First-principles data

Calculations on aqueous Si-Si hydrolysis in SiGe modeled as the SiF3-Si(SiH3)2GeH3 cluster (associative mechanism, in pure water, 3 extra water molecules treated explicitly) with PBE0-D3(BJ)/SMD//B3LYP-D4 (remark: this method missed its lab check; the change with temperature is unreliable) yield a lg(k/s⁻¹) per bond from Eyring theory in pure H2O at 80 °C of 0.9 and a lg(k/s⁻¹) per bond from Eyring theory in pure H2O at 160 °C of 1.6.